Relaxed structures from a DFT study of these cases:
- SiH3(NSi2H6) adsorbed on a full inhibitor layer of aniline (bound by aniline → C6H6N* + ½ H2; 2.7 per nm²) on bare W(110)
- the reaction SiH3(NSi2H6) → SiH3* + NSi2H6* at a full inhibitor layer of aniline (bound by aniline → C6H6N* + ½ H2; 2.7 per nm²) on bare W(110)
- the reaction [C6H5N]H* + SiH3(NSi2H6) → [C6H5N]SiH3* + disilazane at a full inhibitor layer of aniline (bound by aniline → C6H6N* + ½ H2; 2.7 per nm²) on bare W(110)
- the reaction SiH3(NSi2H6) → SiH2(NSi2H6)* + H* at a full inhibitor layer of aniline (bound by aniline → C6H6N* + ½ H2; 2.7 per nm²) on bare W(110)
- the reaction SiH3(NSi2H6) → SiH3(NSi2H6)* (between the inhibitors) at a full inhibitor layer of aniline (bound by aniline → C6H6N* + ½ H2; 2.7 per nm²) on bare W(110)
- SiH3(NSi2H6) adsorbed on a full inhibitor layer of aniline (bound by aniline → C6H6N* + ½ H2; 2.7 per nm²), less one molecule per cell, on bare W(110)
- the reaction SiH3(NSi2H6) → SiH2(NSi2H6)* + H* at a full inhibitor layer of aniline (bound by aniline → C6H6N* + ½ H2; 2.7 per nm²), less one molecule per cell, on bare W(110)

They can include metastable forms and reference structures, such as a clean host or a free molecule. Learned potentials proposed many of the starting structures, and made any amorphous part.

A slab (C24H33N5Si3W84), relaxed in r2SCAN+rVV10 with the first 42 atoms held:
149
Lattice="12.9382 0 0 -5.9863 11.47 0 0 0 27.5" pbc="T T F"
W 3.862 0.273 6
W 11.586 0.819 6
W 6.373 1.365 6
W 1.159 1.912 6
W 8.883 2.458 6
W 3.669 3.004 6
W -1.545 3.55 6
W 6.179 4.096 6
W 0.965 4.643 6
W 8.69 5.189 6
W 3.476 5.735 6
W -1.738 6.281 6
W 5.986 6.827 6
W 0.772 7.374 6
W 8.497 7.92 6
W 3.283 8.466 6
W -1.931 9.012 6
W 5.793 9.558 6
W 0.579 10.104 6
W -4.635 10.651 6
W 3.09 11.197 6
W 0 0 8.235
W 7.724 0.546 8.235
W 2.51 1.092 8.235
W 10.235 1.639 8.235
W 5.021 2.185 8.235
W -0.193 2.731 8.235
W 7.531 3.277 8.235
W 2.317 3.823 8.235
W 10.042 4.37 8.235
W 4.828 4.916 8.235
W -0.386 5.462 8.235
W 7.338 6.008 8.235
W 2.124 6.554 8.235
W -3.09 7.101 8.235
W 4.635 7.647 8.235
W -0.579 8.193 8.235
W 7.145 8.739 8.235
W 1.931 9.285 8.235
W -3.283 9.832 8.235
W 4.441 10.378 8.235
W -0.772 10.924 8.235
W 11.593 0.836 10.431
W 1.181 1.905 10.442
W 6.165 4.08 10.441
W -1.76 6.286 10.449
W 0.595 10.104 10.435
W 3.883 0.259 10.455
W 6.37 1.368 10.457
W 8.887 2.463 10.451
W 3.668 3.004 10.493
W -1.561 3.546 10.456
W 0.976 4.644 10.464
W 8.679 5.233 10.466
W 3.459 5.734 10.531
W 5.985 6.828 10.504
W 0.776 7.375 10.481
W 8.493 7.948 10.501
W 3.273 8.454 10.452
W -1.937 8.999 10.493
W 5.78 9.553 10.482
W -4.634 10.644 10.463
W 3.12 11.207 10.465
W 12.888 0.043 12.619
W 2.542 1.084 12.605
W -0.223 2.786 12.557
W 7.534 3.297 12.607
W 10.04 4.407 12.641
W 7.328 6.064 12.615
W -0.557 8.149 12.612
W 4.432 10.413 12.588
W 7.793 0.595 12.668
W 4.888 4.827 12.692
W -0.391 5.49 12.661
W 2.137 6.474 12.737
W 7.11 8.799 12.725
W 1.928 9.32 12.702
W -0.739 10.872 12.654
W 5.12 2.147 12.771
W 2.245 3.712 12.805
W 4.597 7.768 12.778
W -3.293 9.824 12.752
W 10.248 1.616 12.909
W -3.028 7.11 12.86
H -0.138 2.942 14.376
H 7.306 3.445 14.436
N 2.19 5.06 14.42
H -0.446 5.2 14.387
N 2.186 2.219 14.459
C 0.258 9.549 14.478
Si -1.649 3.492 14.618
C 5.826 5.818 14.645
C 6.111 0.564 14.702
C 1.676 0.912 14.677
C 3.416 5.683 14.682
C 2.302 10.851 14.745
C 0.319 0.466 14.797
C 7.557 0.625 14.826
N 5.318 1.723 14.825
Si 8.742 4.185 14.77
C 4.649 4.979 14.837
C 3.315 7.1 14.813
C 5.734 7.287 14.795
H -0.272 8.641 14.819
C -4.809 9.57 14.791
C 1.683 9.552 14.821
C 7.023 10.519 14.812
C -0.533 10.748 14.771
C -3.249 11.438 14.777
N 10.528 1.818 14.863
N -3.022 7.135 14.884
C -3.456 10.045 14.947
H 3.063 2.292 14.981
C 4.474 7.913 15.022
H 3.665 0.424 15.073
H 1.465 5.091 15.131
H 6.71 5.414 15.119
H 8.922 7.185 15.086
H 2.349 7.449 15.132
H 3.333 10.891 15.089
H -0.424 1.12 15.213
H 7.994 1.466 15.347
H 5.823 2.44 15.337
H 6.59 7.755 15.256
H 7.972 8.642 15.322
H 6.096 10.2 15.269
H -0.38 6.825 15.394
H 4.682 4.099 15.469
H 8.277 5.385 15.522
H 4.397 8.869 15.521
H -2.764 9.446 15.519
H -1.305 10.622 15.509
H 2.021 8.919 15.632
H 8.948 3.322 15.973
H -1.379 3.964 16.004
C -2.388 7.047 16.112
C -0.998 6.927 16.275
Si 10.495 1.215 16.478
H 4.787 11.22 16.53
H 9.199 1.406 17.177
H 8.689 7.195 17.192
H 11.546 1.873 17.297
C -3.17 7.106 17.285
C -0.43 6.874 17.538
H 0.648 6.777 17.628
C -2.595 7.05 18.542
C -1.216 6.937 18.683
H -3.23 7.099 19.419
H -0.764 6.897 19.666

A slab (C24H33N5Si3W84), relaxed in r2SCAN+rVV10 with the first 42 atoms held:
149
Lattice="12.9382 0 0 -5.9863 11.47 0 0 0 27.5" pbc="T T F"
W 3.862 0.273 6
W 11.586 0.819 6
W 6.373 1.365 6
W 1.159 1.912 6
W 8.883 2.458 6
W 3.669 3.004 6
W -1.545 3.55 6
W 6.179 4.096 6
W 0.965 4.643 6
W 8.69 5.189 6
W 3.476 5.735 6
W -1.738 6.281 6
W 5.986 6.827 6
W 0.772 7.374 6
W 8.497 7.92 6
W 3.283 8.466 6
W -1.931 9.012 6
W 5.793 9.558 6
W 0.579 10.104 6
W -4.635 10.651 6
W 3.09 11.197 6
W 0 0 8.235
W 7.724 0.546 8.235
W 2.51 1.092 8.235
W 10.235 1.639 8.235
W 5.021 2.185 8.235
W -0.193 2.731 8.235
W 7.531 3.277 8.235
W 2.317 3.823 8.235
W 10.042 4.37 8.235
W 4.828 4.916 8.235
W -0.386 5.462 8.235
W 7.338 6.008 8.235
W 2.124 6.554 8.235
W -3.09 7.101 8.235
W 4.635 7.647 8.235
W -0.579 8.193 8.235
W 7.145 8.739 8.235
W 1.931 9.285 8.235
W -3.283 9.832 8.235
W 4.441 10.378 8.235
W -0.772 10.924 8.235
W 11.594 0.835 10.433
W 1.185 1.904 10.446
W -1.532 3.543 10.424
W 6.167 4.095 10.443
W 8.669 5.23 10.444
W -1.765 6.297 10.436
W 0.593 10.103 10.439
W 3.878 0.26 10.458
W 6.371 1.368 10.472
W 8.889 2.449 10.464
W 3.672 3.008 10.501
W 0.983 4.649 10.454
W 3.459 5.738 10.529
W 5.96 6.839 10.48
W 0.78 7.381 10.477
W 8.477 7.933 10.523
W 3.274 8.458 10.459
W -1.946 8.998 10.497
W 5.778 9.56 10.481
W -4.636 10.646 10.468
W 3.112 11.198 10.475
W 10.1 4.416 12.525
W 12.872 0.073 12.633
W 2.537 1.093 12.616
W -0.236 2.812 12.568
W 7.53 3.32 12.628
W -0.381 5.517 12.644
W -0.585 8.154 12.609
W 4.44 10.404 12.601
W 7.773 0.564 12.706
W 4.894 4.809 12.72
W 7.296 6.044 12.694
W 2.151 6.499 12.722
W 7.126 8.793 12.702
W 1.93 9.302 12.709
W -0.762 10.864 12.655
W 10.26 1.602 12.832
W 5.12 2.141 12.783
W 2.227 3.727 12.794
W 4.625 7.752 12.771
W -3.32 9.835 12.777
W -3.038 7.117 12.917
H 8.501 2.014 13.549
N 2.187 2.267 14.444
H -0.22 3.045 14.38
Si 8.693 4.843 14.408
N 2.189 5.106 14.387
H -0.415 5.296 14.365
H 7.615 3.461 14.453
C 0.178 9.513 14.46
Si -1.778 3.533 14.593
C 6.069 0.518 14.743
C 1.638 0.98 14.682
C 3.452 5.657 14.651
C 2.673 0.005 14.8
C 0.268 0.587 14.834
N 5.316 1.702 14.85
C 5.869 5.597 14.832
C 3.443 7.08 14.804
H -0.37 8.603 14.777
C 1.598 9.471 14.825
C -4.941 9.669 14.781
C -0.602 10.715 14.773
C 2.248 10.756 14.794
C 7.509 0.526 14.883
N 10.419 1.952 14.895
C 4.614 4.862 14.876
C 5.87 7.056 14.906
C 6.929 10.664 14.857
H 3.056 2.333 14.982
N -3.047 7.185 14.983
C 4.657 7.792 15.038
C -3.566 10.088 14.964
H 3.611 0.433 15.112
H 1.483 5.122 15.118
H -0.468 1.273 15.212
H 8.919 7.378 15.197
H 2.517 7.494 15.155
H 3.27 10.79 15.16
H 5.869 2.417 15.314
H 7.785 8.737 15.287
H 5.98 10.365 15.283
H 7.968 1.373 15.373
H 6.631 5.115 15.427
H 6.748 7.485 15.361
H 4.536 3.965 15.478
H -0.41 6.757 15.464
H 4.644 8.751 15.538
H -1.389 10.584 15.493
H 1.882 8.816 15.641
H -2.912 9.479 15.571
H -1.525 4.141 15.93
H 8.644 4.94 15.896
C -2.379 7.177 16.201
C -0.997 6.98 16.345
Si 10.352 1.444 16.527
H 4.449 11.431 16.678
H 9.112 1.872 17.238
H 11.494 1.994 17.31
H 8.738 7.538 17.298
C -3.126 7.39 17.378
C -0.401 7.008 17.596
H 0.67 6.846 17.674
C -2.523 7.42 18.623
C -1.15 7.233 18.746
H -3.13 7.591 19.504
H -0.675 7.256 19.719

A slab (C24H33N5Si3W84), relaxed in r2SCAN+rVV10 with the first 42 atoms held:
149
Lattice="12.9382 0 0 -5.9863 11.47 0 0 0 27.5" pbc="T T F"
W 3.862 0.273 6
W 11.586 0.819 6
W 6.373 1.365 6
W 1.159 1.912 6
W 8.883 2.458 6
W 3.669 3.004 6
W -1.545 3.55 6
W 6.179 4.096 6
W 0.965 4.643 6
W 8.69 5.189 6
W 3.476 5.735 6
W -1.738 6.281 6
W 5.986 6.827 6
W 0.772 7.374 6
W 8.497 7.92 6
W 3.283 8.466 6
W -1.931 9.012 6
W 5.793 9.558 6
W 0.579 10.104 6
W -4.635 10.651 6
W 3.09 11.197 6
W 0 0 8.235
W 7.724 0.546 8.235
W 2.51 1.092 8.235
W 10.235 1.639 8.235
W 5.021 2.185 8.235
W -0.193 2.731 8.235
W 7.531 3.277 8.235
W 2.317 3.823 8.235
W 10.042 4.37 8.235
W 4.828 4.916 8.235
W -0.386 5.462 8.235
W 7.338 6.008 8.235
W 2.124 6.554 8.235
W -3.09 7.101 8.235
W 4.635 7.647 8.235
W -0.579 8.193 8.235
W 7.145 8.739 8.235
W 1.931 9.285 8.235
W -3.283 9.832 8.235
W 4.441 10.378 8.235
W -0.772 10.924 8.235
W 3.876 0.264 10.446
W 3.489 5.728 10.431
W 0.753 7.388 10.449
W 3.284 8.463 10.434
W 3.112 11.172 10.419
W 11.593 0.844 10.466
W 6.351 1.361 10.463
W 1.154 1.911 10.532
W 8.889 2.47 10.485
W 3.639 3.003 10.486
W -1.551 3.559 10.458
W 6.2 4.079 10.46
W 0.969 4.632 10.481
W 8.689 5.185 10.49
W -1.776 6.288 10.472
W 5.998 6.826 10.468
W 8.493 7.921 10.5
W -1.922 9.018 10.483
W 5.813 9.564 10.511
W 0.593 10.101 10.451
W -4.632 10.654 10.504
W 2.167 6.551 12.521
W 7.843 0.538 12.584
W 10.257 1.725 12.608
W 5.022 2.158 12.642
W 4.814 4.884 12.626
W -0.419 5.463 12.592
W -3.232 9.806 12.641
W 4.4 10.426 12.577
W 2.631 1.03 12.712
W -0.187 2.765 12.694
W 7.496 3.289 12.708
W 9.973 4.385 12.733
W 7.233 6.02 12.681
W -3.09 7.091 12.721
W 4.62 7.688 12.697
W -0.586 8.227 12.685
W 7.088 8.748 12.703
W 1.916 9.261 12.733
W -0.671 10.942 12.73
W 12.798 0.014 12.843
W 2.249 3.891 12.851
H -2.374 8.432 13.821
N 6.262 2.234 14.359
N 1.003 3.055 14.465
H -0.227 5.293 14.469
N 2.394 5.706 14.499
N 9.759 5.691 14.471
Si 0.778 6.563 14.535
C 6.621 0.848 14.553
C -5.108 10.335 14.624
C -3.745 10.991 14.602
C 8.049 0.61 14.729
C 1.004 1.653 14.677
H 8.79 5.548 14.74
C 3.759 6.093 14.655
C 2.491 10.679 14.668
C 2.286 0.983 14.822
C 4.686 4.977 14.788
C 6.129 5.27 14.766
C 6.646 6.617 14.877
C 4.243 7.43 14.904
C 5.657 7.7 14.873
C 1.562 9.602 14.915
C 0.128 9.92 14.853
C -0.354 11.287 14.884
C -0.228 1.013 15.04
H 7.861 9.29 14.953
H 3.526 10.512 14.999
C 6.674 11.079 15.095
H 5.967 2.709 15.213
H 0.593 3.603 15.219
H 6.754 4.506 15.218
H -2.978 10.459 15.173
H 8.646 1.342 15.267
H 3.568 8.174 15.298
H -0.525 9.175 15.309
H 11.866 1.616 15.352
H 4.338 4.123 15.361
H 5.949 8.617 15.369
H 4.753 0.082 15.462
H 2.98 1.398 15.549
H 7.501 6.76 15.538
H 5.829 10.575 15.545
H 1.854 8.837 15.627
C -2.468 5.808 15.712
H 10.971 3.737 15.769
H 0.548 7.128 15.884
H -2.868 7.897 15.93
C -1.902 4.679 16.306
H 2.307 4.631 16.383
C -2.414 7.025 16.39
N 2.438 4.548 17.39
H 1.097 2.284 17.499
C -1.27 4.772 17.54
C -1.782 7.117 17.626
H 2.436 7.174 17.617
H 3.459 2.096 17.827
H 4.573 6.113 17.871
H -0.83 3.888 17.986
Si 2.281 2.98 18.07
Si 3.114 5.953 18.124
H -1.742 8.073 18.137
C -1.2 5.995 18.201
H -0.697 6.068 19.158
H 2.119 3.126 19.537
H 2.908 5.836 19.589

A slab (C24H26N4SiW84), relaxed in r2SCAN+rVV10 with the first 42 atoms held:
139
Lattice="12.9382 0 0 -5.9863 11.47 0 0 0 27.5" pbc="T T F"
W 3.862 0.273 6
W 11.586 0.819 6
W 6.373 1.365 6
W 1.159 1.912 6
W 8.883 2.458 6
W 3.669 3.004 6
W -1.545 3.55 6
W 6.179 4.096 6
W 0.965 4.643 6
W 8.69 5.189 6
W 3.476 5.735 6
W -1.738 6.281 6
W 5.986 6.827 6
W 0.772 7.374 6
W 8.497 7.92 6
W 3.283 8.466 6
W -1.931 9.012 6
W 5.793 9.558 6
W 0.579 10.104 6
W -4.635 10.651 6
W 3.09 11.197 6
W 0 0 8.235
W 7.724 0.546 8.235
W 2.51 1.092 8.235
W 10.235 1.639 8.235
W 5.021 2.185 8.235
W -0.193 2.731 8.235
W 7.531 3.277 8.235
W 2.317 3.823 8.235
W 10.042 4.37 8.235
W 4.828 4.916 8.235
W -0.386 5.462 8.235
W 7.338 6.008 8.235
W 2.124 6.554 8.235
W -3.09 7.101 8.235
W 4.635 7.647 8.235
W -0.579 8.193 8.235
W 7.145 8.739 8.235
W 1.931 9.285 8.235
W -3.283 9.832 8.235
W 4.441 10.378 8.235
W -0.772 10.924 8.235
W 3.875 0.263 10.446
W 3.489 5.729 10.431
W 0.753 7.388 10.449
W 3.285 8.464 10.434
W 0.594 10.102 10.45
W 3.112 11.172 10.418
W 11.594 0.845 10.467
W 6.351 1.361 10.462
W 1.154 1.911 10.534
W 8.89 2.47 10.484
W 3.639 3.003 10.485
W -1.551 3.559 10.457
W 6.2 4.08 10.459
W 0.969 4.632 10.48
W 8.689 5.185 10.49
W -1.775 6.289 10.472
W 5.998 6.828 10.468
W 8.493 7.921 10.501
W -1.922 9.017 10.484
W 5.814 9.565 10.511
W -4.631 10.654 10.505
W 2.166 6.555 12.522
W 7.845 0.538 12.584
W 10.257 1.725 12.608
W 5.022 2.157 12.641
W 4.815 4.884 12.626
W -0.418 5.466 12.592
W -3.233 9.805 12.644
W 4.401 10.427 12.577
W 2.634 1.028 12.716
W -0.19 2.771 12.695
W 7.496 3.287 12.706
W 9.97 4.384 12.727
W 7.232 6.019 12.682
W -3.089 7.093 12.723
W 4.618 7.687 12.698
W -0.586 8.226 12.684
W 7.088 8.748 12.703
W 1.916 9.261 12.731
W -0.67 10.94 12.727
W 12.801 0.017 12.844
W 2.253 3.892 12.847
H -2.379 8.431 13.828
N 6.265 2.23 14.357
N 1.012 3.054 14.451
H -0.235 5.281 14.476
N 2.396 5.687 14.488
N 9.752 5.686 14.469
Si 0.791 6.529 14.547
C 6.627 0.846 14.555
C -5.104 10.334 14.629
C -3.74 10.987 14.607
C 8.055 0.609 14.727
C 1.014 1.652 14.671
H 8.781 5.545 14.734
C 3.752 6.074 14.665
C 2.497 10.677 14.662
C 2.295 0.981 14.828
C 4.683 4.966 14.792
C 6.126 5.264 14.762
C 0.135 9.916 14.847
C 6.639 6.614 14.877
C 4.231 7.414 14.908
C 5.644 7.693 14.879
C 1.568 9.6 14.914
C -0.348 11.284 14.879
C -0.219 1.015 15.039
H 7.862 9.289 14.958
H 3.532 10.51 14.991
C 6.68 11.081 15.099
H 5.971 2.708 15.209
H 0.673 3.617 15.228
H 6.756 4.502 15.211
H -2.974 10.454 15.178
H 8.654 1.341 15.263
H 11.875 1.622 15.347
H 3.552 8.159 15.293
H -0.519 9.169 15.298
H 4.331 4.105 15.353
H 5.934 8.612 15.37
H 4.757 0.075 15.455
H 7.493 6.762 15.537
H 5.831 10.578 15.542
H 2.982 1.398 15.561
H 1.858 8.837 15.628
H 10.932 3.692 15.717
C -2.476 5.769 15.711
H 0.573 7.12 15.889
H -2.836 7.861 15.972
C -1.929 4.617 16.28
C -2.401 6.97 16.415
C -1.297 4.671 17.516
C -1.771 7.022 17.654
H -0.874 3.769 17.943
C -1.212 5.876 18.207
H -1.713 7.965 18.186
H -0.714 5.921 19.167

A slab (C18H27N4Si3W84), relaxed in r2SCAN+rVV10 with the first 42 atoms held:
136
Lattice="12.9382 0 0 -5.9863 11.47 0 0 0 25" pbc="T T F"
W 3.862 0.273 6
W 11.586 0.819 6
W 6.373 1.365 6
W 1.159 1.912 6
W 8.883 2.458 6
W 3.669 3.004 6
W -1.545 3.55 6
W 6.179 4.096 6
W 0.965 4.643 6
W 8.69 5.189 6
W 3.476 5.735 6
W -1.738 6.281 6
W 5.986 6.827 6
W 0.772 7.374 6
W 8.497 7.92 6
W 3.283 8.466 6
W -1.931 9.012 6
W 5.793 9.558 6
W 0.579 10.104 6
W -4.635 10.651 6
W 3.09 11.197 6
W 0 0 8.235
W 7.724 0.546 8.235
W 2.51 1.092 8.235
W 10.235 1.639 8.235
W 5.021 2.185 8.235
W -0.193 2.731 8.235
W 7.531 3.277 8.235
W 2.317 3.823 8.235
W 10.042 4.37 8.235
W 4.828 4.916 8.235
W -0.386 5.462 8.235
W 7.338 6.008 8.235
W 2.124 6.554 8.235
W -3.09 7.101 8.235
W 4.635 7.647 8.235
W -0.579 8.193 8.235
W 7.145 8.739 8.235
W 1.931 9.285 8.235
W -3.283 9.832 8.235
W 4.441 10.378 8.235
W -0.772 10.924 8.235
W 3.29 8.451 10.441
W 0.591 10.095 10.436
W 3.865 0.266 10.454
W 11.594 0.831 10.456
W 6.355 1.357 10.464
W 1.143 1.934 10.477
W 8.877 2.467 10.486
W 3.648 3.014 10.46
W -1.568 3.57 10.474
W 6.204 4.076 10.461
W 0.973 4.642 10.48
W 8.691 5.186 10.485
W 3.461 5.746 10.488
W -1.755 6.286 10.461
W 6 6.822 10.473
W 0.757 7.375 10.456
W 8.48 7.936 10.483
W -1.92 9.018 10.475
W 5.796 9.544 10.501
W -4.63 10.646 10.464
W 3.124 11.182 10.451
W -0.006 0.04 12.645
W 7.805 0.526 12.589
W 2.582 1.107 12.608
W 4.85 4.83 12.619
W 1.955 9.236 12.65
W 4.417 10.403 12.613
W 10.305 1.681 12.718
W 5.032 2.147 12.651
W -0.168 2.768 12.671
W 7.488 3.244 12.719
W 9.946 4.347 12.734
W -0.409 5.499 12.653
W 7.315 5.999 12.678
W 2.106 6.555 12.667
W -3.075 7.163 12.661
W 4.642 7.644 12.739
W -0.569 8.244 12.652
W 7.131 8.772 12.746
W -3.302 9.845 12.723
W -0.713 10.891 12.711
W 2.269 3.834 12.816
H 10.495 0.286 13.928
N 6.243 2.041 14.382
N 1.163 2.662 14.394
N 2.623 5.501 14.414
H -0.307 5.322 14.453
H -3.197 7.124 14.474
C 6.564 0.634 14.551
C 1.26 1.219 14.588
C 4.008 5.88 14.596
Si -1.846 6.086 14.63
C -0.032 9.711 14.722
C 7.955 0.325 14.779
C 0.053 0.47 14.841
C 2.522 0.573 14.818
C 4.916 4.773 14.791
C 6.343 5.061 14.751
C -4.66 9.795 14.801
C 2.348 10.395 14.83
C -0.454 11.112 14.834
C 6.837 6.401 14.862
C 4.43 7.242 14.898
C 5.857 7.492 14.854
C 1.388 9.351 14.873
C 7.022 10.528 14.862
C -3.419 10.567 14.862
Si 10.715 2.947 14.952
H 7.006 4.288 15.127
H -0.733 8.987 15.148
H 12.126 0.975 15.232
H 0.892 3.151 15.248
N 10.16 4.648 15.15
H 3.349 10.178 15.197
H 3.291 1.15 15.319
H 8.58 1.061 15.266
H 6.078 2.527 15.264
H 4.54 3.893 15.302
H 2.052 5.509 15.257
H -4.609 8.839 15.313
H 6.142 10.07 15.291
H 7.747 6.562 15.424
H 1.625 8.431 15.393
H 6.17 8.369 15.398
H 3.775 7.906 15.451
H -2.654 10.109 15.479
H -1.269 11.39 15.483
H -0.951 2.95 15.748
H -1.422 6.77 15.896
H 9.806 2.305 15.977
Si 9.405 4.798 16.72
H 8.13 4.051 16.846
H 9.14 6.236 16.992
H 10.339 4.307 17.766

A slab (C18H27N4Si3W84), relaxed in r2SCAN+rVV10 with the first 42 atoms held:
136
Lattice="12.9382 0 0 -5.9863 11.47 0 0 0 25" pbc="T T F"
W 3.862 0.273 6
W 11.586 0.819 6
W 6.373 1.365 6
W 1.159 1.912 6
W 8.883 2.458 6
W 3.669 3.004 6
W -1.545 3.55 6
W 6.179 4.096 6
W 0.965 4.643 6
W 8.69 5.189 6
W 3.476 5.735 6
W -1.738 6.281 6
W 5.986 6.827 6
W 0.772 7.374 6
W 8.497 7.92 6
W 3.283 8.466 6
W -1.931 9.012 6
W 5.793 9.558 6
W 0.579 10.104 6
W -4.635 10.651 6
W 3.09 11.197 6
W 0 0 8.235
W 7.724 0.546 8.235
W 2.51 1.092 8.235
W 10.235 1.639 8.235
W 5.021 2.185 8.235
W -0.193 2.731 8.235
W 7.531 3.277 8.235
W 2.317 3.823 8.235
W 10.042 4.37 8.235
W 4.828 4.916 8.235
W -0.386 5.462 8.235
W 7.338 6.008 8.235
W 2.124 6.554 8.235
W -3.09 7.101 8.235
W 4.635 7.647 8.235
W -0.579 8.193 8.235
W 7.145 8.739 8.235
W 1.931 9.285 8.235
W -3.283 9.832 8.235
W 4.441 10.378 8.235
W -0.772 10.924 8.235
W 3.875 0.272 10.443
W -1.537 3.555 10.448
W -1.763 6.294 10.443
W 0.752 7.386 10.444
W 3.289 8.451 10.444
W 0.594 10.104 10.434
W 3.122 11.186 10.448
W 11.597 0.832 10.462
W 6.363 1.357 10.474
W 1.152 1.915 10.527
W 8.885 2.455 10.483
W 3.648 3.01 10.479
W 6.197 4.077 10.469
W 0.978 4.641 10.478
W 8.674 5.203 10.451
W 3.464 5.746 10.486
W 5.991 6.82 10.462
W 8.477 7.919 10.482
W -1.93 9.015 10.483
W 5.804 9.556 10.518
W -4.625 10.654 10.502
W 10.012 4.38 12.627
W 4.856 4.852 12.648
W -0.408 5.525 12.624
W 2.084 6.564 12.65
W -0.601 8.242 12.643
W 1.933 9.234 12.648
W -3.28 9.819 12.634
W 4.411 10.409 12.604
W 7.848 0.519 12.66
W 2.63 1.065 12.7
W 10.282 1.689 12.695
W 5.029 2.159 12.676
W -0.162 2.765 12.671
W 7.503 3.225 12.687
W 7.3 6.024 12.694
W -3.063 7.136 12.734
W 4.641 7.629 12.719
W 7.107 8.746 12.696
W -0.695 10.918 12.695
W 12.808 0.011 12.83
W 2.278 3.902 12.832
H 8.41 4.743 13.613
N 6.157 2.039 14.42
N 1.045 3.064 14.438
H -0.148 5.494 14.4
N 2.645 5.583 14.41
C 6.489 0.63 14.567
H 10.273 1.757 14.639
C 4.017 5.995 14.582
H -3.108 7.064 14.557
C -5.04 10.325 14.612
C -3.688 10.994 14.572
C 1.098 1.66 14.665
Si -1.798 5.859 14.749
C -0.026 9.689 14.692
C 2.343 10.437 14.744
C 7.894 0.357 14.812
C 2.374 0.984 14.821
Si 9.816 3.314 14.827
C 4.949 4.911 14.846
C 1.406 9.35 14.825
C -0.501 11.072 14.836
C 4.392 7.366 14.893
C 5.805 7.674 14.86
C -0.124 1.008 15.038
C 6.344 5.261 14.952
C 6.805 6.6 14.956
H 7.943 9.294 14.973
H -0.709 8.93 15.093
H 3.356 10.258 15.117
H -2.91 10.421 15.085
C 6.756 11.082 15.093
H 0.647 3.611 15.201
H 6.04 2.544 15.297
H 7.019 4.509 15.346
H 2.087 5.559 15.263
H 6.066 8.607 15.344
H 8.45 1.054 15.42
H 11.997 1.614 15.395
H 4.564 4.043 15.372
H 3.693 8.025 15.392
H 1.655 8.477 15.42
H 3.088 1.388 15.533
H 7.738 6.814 15.461
H 5.907 10.591 15.55
H -1.349 11.309 15.466
H 8.664 2.957 15.714
N -2.191 4.442 15.784
H -1.308 6.766 15.85
Si -1.794 4.368 17.461
H -0.318 4.452 17.665
H 10.69 3.054 17.993
H -2.414 5.454 18.263
